We ran DFT-r2SCAN on YTaN (Pmmn, orthorhombic) and found that its formation enthalpy is -1.25 eV/atom.